Sc3AlGa2N6 (space group C2/m) by r2SCAN0 (remark: doubtful: it includes the strain energy of another functional's geometry) -> formation energy referenced to the R-3m phases of ScGaN₂ and ScAlN₂ 3.585 meV/atom